Computed values

Crystal	Symmetry	Case	Functional	Remark	Result	expt.
Zr2CrHf2Mn	Cmcm	-	WC	-	DOS within ~0.4 eV of EF 1.133 states/eV per atom	-
monoclinic ordered NbSe₀.₇₅S₁.₂₅	Cm, no. 8	Cm order with 50% unlike pairs	HISS	-	DOS within ~0.4 eV of EF 0.421 states/eV per atom	-
monoclinic Mo₃Se₄TaTe₄	Pm, no. 6	-	rMS-RPBEl	-	DOS within ~0.4 eV of EF 0.379 states/eV per atom	-
orthorhombic Fe₅Ni₄Si₃	Imm2, no. 44	Imm2 order with 83% unlike pairs	PBEsol	-	DOS within ~0.4 eV of EF 1.010 states/eV per atom; spin polarization P close to the Fermi level -28.07 %; maximum local spin moment 1.454 μB; energy difference ΔE with respect to the Imm2 arrangement having 67% dissimilar-atom pairs 28.41 meV/atom	-
monoclinic Cd₂Ga₃MgSc₆	C2/m, no. 12	-	PBEsol	-	DOS within ~0.4 eV of EF 0.718 states/eV per atom; shear modulus (VRH average) 40.59 GPa; Young's modulus E in the Hill approximation 103.6 GPa; ν_VRH 0.277; polycrystalline P-wave velocity 5.068 km s⁻¹; transverse elastic wave velocity in the polycrystal 2.817 km s⁻¹	-
monoclinic Bi₆Ce₂LaSn₃	C2/m, no. 12	+3% uniaxial strain along [010], other dimensions held	PBEsol	-	DOS within ~0.4 eV of EF 1.796 states/eV per atom; strain energy per atom 6.737 meV/atom; applied uniaxial stress (σ > 0 for tension) 2.403 GPa	-
tetragonal AsAuZn	P4/nmm, no. 129	-	HSE06	doubtful	DOS within ~0.4 eV of EF 0.333 states/eV per atom	-
hexagonal C₂Hf₃NbSi₂	P-6m2, no. 187	-	WC	-	DOS within ~0.4 eV of EF 0.391 states/eV per atom	-
FeIr3	Pm-3m	-0.8% uniaxial strain along [001]	PBEsol+SOC	-	DOS within ~0.4 eV of EF 1.093 states/eV per atom; maximum local spin moment 2.217 μB; maximum absolute site-resolved orbital moment m_orb 0.100 μB	-
tetragonal Hg₃NiTi₈	P4/mmm, no. 123	-	PBEsol	-	DOS within ~0.4 eV of EF 0.904 states/eV per atom; shear modulus (VRH average) 45.13 GPa; Young's modulus E in the Hill approximation 121.0 GPa; C11 215.2 GPa; C12 48.43 GPa; C13 114.3 GPa	-
orthorhombic AlCo₈NbTi₂	Fmmm, no. 69	-	r2SCAN-L	-	DOS within ~0.4 eV of EF 0.980 states/eV per atom	-
Ca2ZrBiO6	P21/c	on the lattice of Sr2ZrBiO6	PBEsol	-	DOS within ~0.4 eV of EF 0.222 states/eV per atom	-
tetragonal Pd₂Si₂TiZr	P-4m2, no. 115	P-4m2 order with 33% unlike pairs	PBEsol	-	DOS within ~0.4 eV of EF 0.824 states/eV per atom; energy difference ΔE with respect to the P-4m2 arrangement having 100% dissimilar-atom pairs 516.8 meV/atom	-
monoclinic BiPd₈Sn₂	C2/m, no. 12	+1.6% uniaxial strain along [100], other dimensions held	HSE06	-	DOS within ~0.4 eV of EF 0.330 states/eV per atom; strain energy per atom 1.897 meV/atom; applied uniaxial stress (σ > 0 for tension) 2.298 GPa	-
tetragonal Au₂Pd₁₀SSe	I4/mmm, no. 139	-1% uniaxial strain along [001]	PBEsol	-	DOS within ~0.4 eV of EF 0.644 states/eV per atom; strain energy per atom 0.644 meV/atom; applied uniaxial stress (σ > 0 for tension) -1.270 GPa	-
monoclinic Al₄CoNb₄Pt₃	Pm, no. 6	-	r²SCAN	-	DOS within ~0.4 eV of EF 0.563 states/eV per atom	-
orthorhombic Mo₅Nb₆Ni	Immm, no. 71	-	r²SCAN	-	DOS within ~0.4 eV of EF 0.696 states/eV per atom; shear modulus (VRH average) 85.02 GPa; Young's modulus E in the Hill approximation 225.7 GPa; ν_VRH 0.327; polycrystalline P-wave velocity 5.974 km s⁻¹; transverse elastic wave velocity in the polycrystal 3.027 km s⁻¹	-
monoclinic MoSe₁₀Ta₄	Cm, no. 8	-	rVV10	-	DOS within ~0.4 eV of EF 0.509 states/eV per atom	-
tetragonal Mn₃Pd₅	P4/mmm, no. 123	spins alternating (110) planes	BEEF-vdW	-	DOS within ~0.4 eV of EF 0.384 states/eV per atom; maximum local spin moment 3.863 μB	Mn3Pd5 (orthorhombic, Cmmm): ordered moment 3.4 μB (powder, for Mn, other of two inequivalent Mn sites, neutron diffraction)
trigonal Ga₂MnNi₃	P-3m1, no. 164	spins parallel	LDA	-	DOS within ~0.4 eV of EF 0.625 states/eV per atom; spin polarization P close to the Fermi level -24.33 %; maximum local spin moment 3.014 μB	-
triclinic ordered Ta₀.₅Nb₀.₅Pt₇	P-1, no. 2	-	HSE12s	-	DOS within ~0.4 eV of EF 0.548 states/eV per atom	-
orthorhombic InNi₂	Pnma, no. 62	+1% uniaxial strain along [001]	AM05	-	DOS within ~0.4 eV of EF 0.819 states/eV per atom	-
triclinic SeTeZr	P1, no. 1	-	vdW-DF3-opt1	-	DOS within ~0.4 eV of EF 0.339 states/eV per atom	-
SrFeRhAs2	F222	F222 order	r2SCAN-L	-	DOS within ~0.4 eV of EF 0.500 states/eV per atom	-